Relaxed structures from a DFT study of COOH adsorbed on Ru(10-15) precovered with 2.4 Me-amd per nm²

They can include metastable forms and reference structures, such as a clean host or a free molecule. Learned potentials proposed many of the starting structures, and made any amorphous part.

A slab (C17H37N8O2Ru100), relaxed in rev-vdW-DF2 with the first 50 atoms held:
164
Lattice="14.2115 0 0 -6.4626 11.9131 0 0 0 25" pbc="T T F"
Ru 7.378 0.919 6
Ru 6.086 3.301 6
Ru 4.793 5.684 6
Ru 3.501 8.067 6
Ru 2.208 10.449 6
Ru 0.273 0.148 6.134
Ru -1.02 2.53 6.134
Ru -2.312 4.913 6.134
Ru -3.605 7.296 6.134
Ru -4.897 9.678 6.134
Ru 4.793 1.058 6.803
Ru 3.501 3.441 6.803
Ru 2.208 5.824 6.803
Ru 0.916 8.206 6.803
Ru -0.377 10.589 6.803
Ru 11.899 0.287 6.937
Ru 10.607 2.67 6.937
Ru 9.314 5.053 6.937
Ru 8.022 7.435 6.937
Ru 6.729 9.818 6.937
Ru 2.208 1.198 7.607
Ru 0.916 3.581 7.607
Ru -0.377 5.963 7.607
Ru -1.669 8.346 7.607
Ru -2.962 10.729 7.607
Ru 9.314 0.427 7.741
Ru 8.022 2.81 7.741
Ru 6.729 5.192 7.741
Ru 5.437 7.575 7.741
Ru 4.144 9.957 7.741
Ru -0.377 1.338 8.411
Ru -1.669 3.72 8.411
Ru -2.962 6.103 8.411
Ru -4.254 8.485 8.411
Ru -5.547 10.868 8.411
Ru 6.729 0.567 8.544
Ru 5.437 2.949 8.544
Ru 4.144 5.332 8.544
Ru 2.852 7.714 8.544
Ru 1.559 10.097 8.544
Ru 11.25 1.477 9.214
Ru 9.957 3.86 9.214
Ru 8.665 6.242 9.214
Ru 7.372 8.625 9.214
Ru 6.08 11.008 9.214
Ru 4.144 0.706 9.348
Ru 2.852 3.089 9.348
Ru 1.559 5.471 9.348
Ru 0.267 7.854 9.348
Ru -1.026 10.237 9.348
Ru 8.671 1.619 10.015
Ru 7.381 3.999 10.012
Ru 6.077 6.384 10.015
Ru 4.791 8.77 10.025
Ru 3.506 11.15 10.024
Ru 1.567 0.844 10.109
Ru 0.279 3.24 10.103
Ru -1.016 5.619 10.125
Ru -2.306 7.998 10.124
Ru -3.598 10.379 10.134
Ru 6.076 1.756 10.784
Ru 4.793 4.145 10.77
Ru 3.487 6.521 10.764
Ru 2.201 8.912 10.782
Ru 0.915 11.293 10.76
Ru 13.176 0.991 10.922
Ru 11.89 3.378 10.92
Ru 10.587 5.763 10.949
Ru 8.01 10.491 10.94
Ru 9.296 8.126 10.962
Ru 10.579 1.124 11.741
Ru 3.471 1.894 11.652
Ru 9.304 3.508 11.717
Ru 2.198 4.268 11.655
Ru 7.994 5.879 11.697
Ru 0.905 6.652 11.651
Ru 6.697 8.254 11.728
Ru -0.392 9.027 11.656
Ru -1.69 11.413 11.653
Ru 5.414 10.642 11.759
Ru -0.412 4.414 12.322
Ru -1.701 6.793 12.338
Ru -4.279 11.522 12.331
Ru 0.862 2.013 12.399
Ru -3.006 9.15 12.35
Ru 7.957 1.229 12.476
Ru 6.676 3.619 12.464
Ru 5.346 6.013 12.472
Ru 4.088 8.365 12.468
Ru 2.8 10.797 12.466
Ru 12.485 2.222 13.112
Ru 11.381 4.605 13.144
Ru 9.953 6.953 13.141
Ru 8.744 9.331 13.146
Ru 7.382 11.718 13.099
Ru 5.483 1.439 13.212
Ru 4.207 3.804 13.296
Ru 2.854 6.127 13.301
Ru 1.607 8.616 13.287
Ru 0.263 10.939 13.277
C 0.886 1.765 14.405
H 1.645 3.44 14.746
H 9.243 4.471 14.709
N 8.717 6.505 14.747
H 7.5 4.751 14.799
H 11.7 0.122 14.925
O 0.443 0.69 14.919
N 8.017 8.714 14.955
N 11.878 2.198 15.065
H 0.581 6.422 15.088
H 3.96 8.318 15.101
N 11.669 4.496 15.191
C 8.484 5.12 15.157
N 2.066 9.201 15.232
O 1.323 2.681 15.292
N 2.496 5.603 15.254
H -2.163 6.546 15.31
C 7.895 7.421 15.284
N 0.252 10.641 15.3
N 4.225 4.055 15.351
H 6.274 9.855 15.414
H -1.597 11.606 15.4
H 5.833 2.73 15.506
C 11.656 0.901 15.7
H 6.217 6.167 15.691
H 7.842 10.657 15.709
C 11.719 3.308 15.802
C 7.311 9.704 15.77
C 1.252 6.063 15.88
C 3.337 8.827 15.853
C 1.255 10.012 15.927
C 3.321 4.819 15.977
C -2.431 5.72 15.984
C -0.786 11.312 16.082
H 10.652 0.846 16.16
C 5.124 3.246 16.172
C 6.786 6.961 16.203
H 3.889 9.711 16.218
H 8.526 5.007 16.258
H 0.745 5.235 16.407
H 6.086 7.768 16.436
H 12.424 0.677 16.462
H 10.824 5.995 16.464
H 6.053 0.309 16.583
H 1.405 6.896 16.588
H 4.569 2.484 16.748
H 3.206 8.123 16.696
H -1.651 5.639 16.759
H 7.289 9.412 16.833
H -1.226 10.64 16.84
H 5.716 3.858 16.878
H 7.17 6.542 17.147
C 11.586 3.179 17.299
C 1.522 10.256 17.392
H 10.728 2.534 17.544
C 3.188 4.754 17.477
H 2.316 11.016 17.503
H 12.48 2.7 17.73
H 2.704 3.808 17.776
H 11.432 4.144 17.789
H 2.59 5.582 17.869
H 1.87 9.346 17.899
H 0.635 10.625 17.914
H 4.174 4.783 17.959

A slab (C17H37N8O2Ru100), relaxed in rev-vdW-DF2 with the first 50 atoms held:
164
Lattice="14.2115 0 0 -6.4626 11.9131 0 0 0 25" pbc="T T F"
Ru 7.378 0.919 6
Ru 6.086 3.301 6
Ru 4.793 5.684 6
Ru 3.501 8.067 6
Ru 2.208 10.449 6
Ru 0.273 0.148 6.134
Ru -1.02 2.53 6.134
Ru -2.312 4.913 6.134
Ru -3.605 7.296 6.134
Ru -4.897 9.678 6.134
Ru 4.793 1.058 6.803
Ru 3.501 3.441 6.803
Ru 2.208 5.824 6.803
Ru 0.916 8.206 6.803
Ru -0.377 10.589 6.803
Ru 11.899 0.287 6.937
Ru 10.607 2.67 6.937
Ru 9.314 5.053 6.937
Ru 8.022 7.435 6.937
Ru 6.729 9.818 6.937
Ru 2.208 1.198 7.607
Ru 0.916 3.581 7.607
Ru -0.377 5.963 7.607
Ru -1.669 8.346 7.607
Ru -2.962 10.729 7.607
Ru 9.314 0.427 7.741
Ru 8.022 2.81 7.741
Ru 6.729 5.192 7.741
Ru 5.437 7.575 7.741
Ru 4.144 9.957 7.741
Ru -0.377 1.338 8.411
Ru -1.669 3.72 8.411
Ru -2.962 6.103 8.411
Ru -4.254 8.485 8.411
Ru -5.547 10.868 8.411
Ru 6.729 0.567 8.544
Ru 5.437 2.949 8.544
Ru 4.144 5.332 8.544
Ru 2.852 7.714 8.544
Ru 1.559 10.097 8.544
Ru 11.25 1.477 9.214
Ru 9.957 3.86 9.214
Ru 8.665 6.242 9.214
Ru 7.372 8.625 9.214
Ru 6.08 11.008 9.214
Ru 4.144 0.706 9.348
Ru 2.852 3.089 9.348
Ru 1.559 5.471 9.348
Ru 0.267 7.854 9.348
Ru -1.026 10.237 9.348
Ru 8.671 1.619 10.015
Ru 7.381 3.999 10.013
Ru 6.076 6.384 10.015
Ru 4.79 8.77 10.025
Ru 3.506 11.15 10.024
Ru 1.566 0.844 10.109
Ru 0.279 3.24 10.103
Ru -1.016 5.619 10.125
Ru -2.306 7.998 10.124
Ru -3.598 10.379 10.134
Ru 6.076 1.756 10.784
Ru 4.793 4.145 10.769
Ru 3.487 6.521 10.764
Ru 2.201 8.912 10.782
Ru 0.916 11.293 10.758
Ru 13.175 0.991 10.922
Ru 11.89 3.378 10.92
Ru 10.587 5.763 10.949
Ru 8.01 10.491 10.94
Ru 9.295 8.126 10.962
Ru 10.579 1.124 11.742
Ru 3.47 1.894 11.651
Ru 9.304 3.508 11.717
Ru 2.197 4.267 11.654
Ru 7.994 5.879 11.697
Ru 0.905 6.653 11.651
Ru 6.696 8.254 11.729
Ru -0.391 9.027 11.657
Ru -1.69 11.413 11.653
Ru 5.413 10.642 11.76
Ru -0.412 4.414 12.322
Ru -1.7 6.793 12.338
Ru -4.279 11.522 12.331
Ru 0.862 2.014 12.399
Ru -3.006 9.15 12.35
Ru 7.957 1.229 12.476
Ru 6.676 3.619 12.463
Ru 5.345 6.013 12.472
Ru 4.087 8.364 12.469
Ru 2.799 10.797 12.467
Ru 12.484 2.221 13.112
Ru 11.381 4.605 13.144
Ru 9.953 6.953 13.141
Ru 8.744 9.331 13.146
Ru 7.382 11.718 13.099
Ru 5.482 1.439 13.212
Ru 4.207 3.803 13.295
Ru 2.854 6.126 13.301
Ru 1.607 8.618 13.291
Ru 0.26 10.94 13.275
C 0.886 1.765 14.406
H 1.646 3.441 14.747
H 9.247 4.472 14.715
N 8.717 6.505 14.747
H 7.504 4.748 14.794
H 11.704 0.123 14.927
O 0.443 0.69 14.918
N 8.016 8.714 14.954
N 11.879 2.199 15.066
H 0.584 6.417 15.092
N 11.671 4.497 15.191
C 8.485 5.12 15.158
H 3.861 8.158 15.193
N 2.044 9.197 15.244
O 1.324 2.681 15.292
N 4.233 4.056 15.35
N 2.499 5.597 15.253
H -2.156 6.547 15.31
C 7.893 7.421 15.282
N 0.23 10.637 15.294
H 6.27 9.85 15.408
H -1.679 11.476 15.391
H 5.844 2.736 15.504
C 11.655 0.902 15.7
H 6.22 6.16 15.689
H 7.835 10.656 15.708
C 11.72 3.309 15.803
C 7.305 9.702 15.767
C 1.256 6.058 15.883
C 3.305 8.814 15.878
C 1.238 10.021 15.928
C 3.328 4.818 15.976
C -2.428 5.721 15.984
H 3.933 9.698 16.093
C -0.837 11.271 16.067
H 10.648 0.847 16.156
C 5.136 3.252 16.171
C 6.782 6.96 16.198
H 8.521 5.009 16.258
H 0.75 5.23 16.411
H 6.078 7.765 16.423
H 5.947 0.317 16.513
H 12.418 0.68 16.466
H 10.827 5.999 16.461
H 1.413 6.891 16.59
H 4.585 2.49 16.751
H -1.65 5.639 16.762
H 3.153 8.261 16.825
H 7.282 9.41 16.83
H 5.729 3.867 16.873
H -1.21 10.61 16.868
H 7.163 6.55 17.148
C 11.587 3.181 17.299
C 1.512 10.283 17.389
H 10.735 2.527 17.544
C 3.198 4.756 17.477
H 2.504 10.749 17.501
H 12.485 2.713 17.732
H 2.712 3.812 17.779
H 11.422 4.145 17.787
H 0.772 10.952 17.834
H 2.603 5.588 17.868
H 4.185 4.783 17.956
H 1.532 9.348 17.97

A slab (C17H37N8O2Ru100), relaxed in rev-vdW-DF2 with the first 50 atoms held:
164
Lattice="14.2115 0 0 -6.4626 11.9131 0 0 0 25" pbc="T T F"
Ru 7.378 0.919 6
Ru 6.086 3.301 6
Ru 4.793 5.684 6
Ru 3.501 8.067 6
Ru 2.208 10.449 6
Ru 0.273 0.148 6.134
Ru -1.02 2.53 6.134
Ru -2.312 4.913 6.134
Ru -3.605 7.296 6.134
Ru -4.897 9.678 6.134
Ru 4.793 1.058 6.803
Ru 3.501 3.441 6.803
Ru 2.208 5.824 6.803
Ru 0.916 8.206 6.803
Ru -0.377 10.589 6.803
Ru 11.899 0.287 6.937
Ru 10.607 2.67 6.937
Ru 9.314 5.053 6.937
Ru 8.022 7.435 6.937
Ru 6.729 9.818 6.937
Ru 2.208 1.198 7.607
Ru 0.916 3.581 7.607
Ru -0.377 5.963 7.607
Ru -1.669 8.346 7.607
Ru -2.962 10.729 7.607
Ru 9.314 0.427 7.741
Ru 8.022 2.81 7.741
Ru 6.729 5.192 7.741
Ru 5.437 7.575 7.741
Ru 4.144 9.957 7.741
Ru -0.377 1.338 8.411
Ru -1.669 3.72 8.411
Ru -2.962 6.103 8.411
Ru -4.254 8.485 8.411
Ru -5.547 10.868 8.411
Ru 6.729 0.567 8.544
Ru 5.437 2.949 8.544
Ru 4.144 5.332 8.544
Ru 2.852 7.714 8.544
Ru 1.559 10.097 8.544
Ru 11.25 1.477 9.214
Ru 9.957 3.86 9.214
Ru 8.665 6.242 9.214
Ru 7.372 8.625 9.214
Ru 6.08 11.008 9.214
Ru 4.144 0.706 9.348
Ru 2.852 3.089 9.348
Ru 1.559 5.471 9.348
Ru 0.267 7.854 9.348
Ru -1.026 10.237 9.348
Ru 8.683 1.613 10.037
Ru 7.372 3.998 10.019
Ru 6.076 6.385 10.015
Ru 4.801 8.781 10.033
Ru 1.566 0.852 10.127
Ru 0.276 3.226 10.126
Ru -1.025 5.604 10.122
Ru -2.302 7.999 10.122
Ru -3.602 10.38 10.117
Ru 3.51 11.16 10.056
Ru 6.075 1.762 10.777
Ru 4.793 4.141 10.755
Ru 3.49 6.518 10.791
Ru 2.202 8.912 10.762
Ru 0.894 11.279 10.783
Ru 11.873 3.357 10.937
Ru 10.57 5.768 10.911
Ru 9.293 8.136 10.94
Ru 8.008 10.499 10.942
Ru 13.18 0.974 10.966
Ru 3.485 1.878 11.647
Ru 2.19 4.264 11.638
Ru 0.882 6.654 11.635
Ru -0.405 9.034 11.641
Ru -1.69 11.416 11.641
Ru 9.272 3.519 11.72
Ru 7.99 5.886 11.722
Ru 6.727 8.248 11.714
Ru 5.372 10.616 11.839
Ru 10.537 1.101 11.852
Ru 0.907 2.016 12.341
Ru -0.386 4.41 12.316
Ru -1.702 6.796 12.318
Ru -3.003 9.148 12.328
Ru -4.291 11.563 12.338
Ru 7.899 1.208 12.479
Ru 6.643 3.632 12.474
Ru 5.36 5.978 12.48
Ru 4.037 8.348 12.474
Ru 2.698 10.729 12.493
Ru 11.336 4.603 13.098
Ru 9.964 6.962 13.144
Ru 7.463 11.716 13.113
Ru 12.6 2.252 13.18
Ru 2.883 6.184 13.217
Ru 8.796 9.349 13.153
Ru 5.449 1.463 13.308
Ru 4.126 3.798 13.287
Ru 1.557 8.534 13.294
Ru 0.241 10.884 13.316
N 10.969 1.172 13.937
N 5.717 10.964 13.934
H 9.284 2.353 14.343
H 5.944 8.917 14.352
C 11.965 0.336 14.492
H 8.894 4.798 14.794
C 10.015 1.743 14.902
C -1.946 4.394 14.866
C 5.591 9.826 14.863
H -2.088 11.544 14.959
O -1.333 3.325 15.148
H 1.866 4.155 15.105
N 9.251 6.838 15.064
H 4.526 9.695 15.133
N -0.553 10.113 15.065
N 3.78 3.326 15.239
N 0.983 8.375 15.237
N 8.902 9.127 15.211
N 5.564 1.851 15.337
H -2.655 9.896 15.256
H 9.485 0.926 15.418
H -2.367 6.128 15.433
H -5.415 11.206 15.432
H 7.263 0.651 15.502
C -1.855 10.62 15.5
H 10.505 2.391 15.645
C 8.9 5.523 15.618
H 2.57 7.088 15.659
C -0.108 9.012 15.69
O -1.888 5.363 15.828
C 8.993 7.929 15.804
H 6.181 9.957 15.781
C 2.572 3.841 15.886
C 12.242 0.492 15.974
C 4.653 2.608 15.961
H 0.964 6.383 16.003
C 6.649 1.296 16.142
H 7.888 5.534 16.059
C 1.563 7.308 16.052
C -5.327 10.31 16.068
H 13.187 0.008 16.238
H 12.334 1.55 16.239
H 9.628 5.176 16.373
H 2.068 3.061 16.484
H 2.784 4.71 16.534
H 11.439 0.039 16.583
H 7.293 2.095 16.556
H -1.941 8.378 16.613
H -1.88 10.835 16.585
H -4.394 10.409 16.654
H 8.044 10.299 16.784
C -0.876 8.473 16.875
H 6.279 0.679 16.98
H 1.678 7.608 17.109
H -0.522 7.487 17.186
C 8.812 7.819 17.299
C 4.636 2.659 17.47
H 7.775 8.056 17.591
H 9.053 6.819 17.668
H -0.818 9.159 17.736
H 5.624 2.963 17.848
H 3.894 3.367 17.849
H 9.462 8.539 17.819
H 4.42 1.667 17.898

A slab (C17H37N8O2Ru100), relaxed in rev-vdW-DF2 with the first 50 atoms held:
164
Lattice="14.2115 0 0 -6.4626 11.9131 0 0 0 25" pbc="T T F"
Ru 7.378 0.919 6
Ru 6.086 3.301 6
Ru 4.793 5.684 6
Ru 3.501 8.067 6
Ru 2.208 10.449 6
Ru 0.273 0.148 6.134
Ru -1.02 2.53 6.134
Ru -2.312 4.913 6.134
Ru -3.605 7.296 6.134
Ru -4.897 9.678 6.134
Ru 4.793 1.058 6.803
Ru 3.501 3.441 6.803
Ru 2.208 5.824 6.803
Ru 0.916 8.206 6.803
Ru -0.377 10.589 6.803
Ru 11.899 0.287 6.937
Ru 10.607 2.67 6.937
Ru 9.314 5.053 6.937
Ru 8.022 7.435 6.937
Ru 6.729 9.818 6.937
Ru 2.208 1.198 7.607
Ru 0.916 3.581 7.607
Ru -0.377 5.963 7.607
Ru -1.669 8.346 7.607
Ru -2.962 10.729 7.607
Ru 9.314 0.427 7.741
Ru 8.022 2.81 7.741
Ru 6.729 5.192 7.741
Ru 5.437 7.575 7.741
Ru 4.144 9.957 7.741
Ru -0.377 1.338 8.411
Ru -1.669 3.72 8.411
Ru -2.962 6.103 8.411
Ru -4.254 8.485 8.411
Ru -5.547 10.868 8.411
Ru 6.729 0.567 8.544
Ru 5.437 2.949 8.544
Ru 4.144 5.332 8.544
Ru 2.852 7.714 8.544
Ru 1.559 10.097 8.544
Ru 11.25 1.477 9.214
Ru 9.957 3.86 9.214
Ru 8.665 6.242 9.214
Ru 7.372 8.625 9.214
Ru 6.08 11.008 9.214
Ru 4.144 0.706 9.348
Ru 2.852 3.089 9.348
Ru 1.559 5.471 9.348
Ru 0.267 7.854 9.348
Ru -1.026 10.237 9.348
Ru 8.662 1.621 10.015
Ru 7.371 4.001 10.016
Ru 6.088 6.387 10.023
Ru 4.794 8.766 10.015
Ru 3.504 11.147 10.014
Ru 1.569 0.851 10.126
Ru 0.28 3.233 10.13
Ru -1.015 5.603 10.105
Ru -2.304 7.994 10.127
Ru -3.595 10.385 10.139
Ru 6.07 1.752 10.773
Ru 4.788 4.146 10.779
Ru 3.496 6.527 10.764
Ru 2.203 8.908 10.785
Ru 0.919 11.295 10.758
Ru 10.601 5.732 10.922
Ru 9.294 8.145 10.926
Ru 8.009 10.525 10.929
Ru 13.169 0.996 10.954
Ru 11.884 3.366 10.951
Ru 3.484 1.886 11.648
Ru -0.386 9.049 11.637
Ru -1.68 11.421 11.646
Ru 10.578 1.113 11.699
Ru 9.281 3.495 11.727
Ru 2.191 4.265 11.655
Ru 0.894 6.646 11.654
Ru 6.705 8.278 11.736
Ru 5.427 10.652 11.72
Ru 7.985 5.874 11.761
Ru 0.874 2.035 12.341
Ru -4.297 11.558 12.329
Ru -0.426 4.386 12.353
Ru -1.724 6.817 12.411
Ru -3.009 9.165 12.371
Ru 7.924 1.236 12.475
Ru 6.677 3.597 12.463
Ru 5.389 6.024 12.465
Ru 4.085 8.381 12.475
Ru 2.783 10.777 12.47
Ru 12.512 2.2 13.149
Ru 11.32 4.562 13.121
Ru 9.874 6.916 13.065
Ru 8.639 9.367 13.128
Ru 1.624 8.582 13.211
Ru 7.496 11.752 13.156
Ru 5.447 1.373 13.3
Ru 4.188 3.842 13.283
Ru 2.858 6.169 13.281
Ru 0.322 10.949 13.295
C -1.842 7.635 14.264
O -2.397 8.75 14.482
H 5.266 11.685 14.709
N 11.282 1.824 14.79
H 10.009 0.118 14.934
N 10.592 4.036 14.939
H 3.132 1.99 14.967
H 7.97 7.26 14.956
N 4.742 0.651 15.095
H -0.994 6.159 15.05
N 8.058 9.341 15.09
C 11.03 0.444 15.216
H 6.369 3.204 15.2
N 7.745 11.632 15.208
C 10.494 2.76 15.341
N 4.6 4.324 15.262
N 2.944 5.95 15.318
H 10.195 6.059 15.304
N -0.067 10.943 15.289
H 2.666 0.33 15.382
H 0.323 1.777 15.351
H 8.746 5.01 15.393
O -1.345 7.02 15.377
H 1.279 7.196 15.437
C 3.43 1.11 15.55
C 9.824 5.066 15.627
C 7.871 8.039 15.726
H 1.675 9.889 15.725
C 7.821 10.444 15.819
C -1.179 11.531 15.758
H 8.75 1.645 15.871
C 5.758 3.743 15.94
C 3.875 5.22 15.947
C 0.053 0.942 16.012
C 2.051 6.793 16.107
H 6.855 7.935 16.154
C 0.685 10.056 16.175
H 11.152 0.322 16.308
H 0.189 9.079 16.297
C 9.454 2.347 16.354
H 6.392 4.517 16.409
H 13.29 1.193 16.463
H 8.615 7.851 16.522
H 3.431 1.387 16.621
H 2.577 7.647 16.57
H 5.464 3.009 16.714
H 8.874 3.195 16.727
H 9.972 5.035 16.722
H -2.894 10.704 16.72
H 0.809 0.875 16.813
H 1.526 6.222 16.895
C -1.868 11 16.99
H 9.9 1.824 17.212
H 0.838 10.508 17.172
C 7.629 10.31 17.31
C 4.159 5.426 17.416
H -1.368 10.116 17.394
H 5.08 6.021 17.538
H 6.792 9.626 17.517
H 8.522 9.877 17.788
H 7.406 11.267 17.788
H -1.939 11.762 17.782
H 4.322 4.47 17.931
H 3.351 5.959 17.925
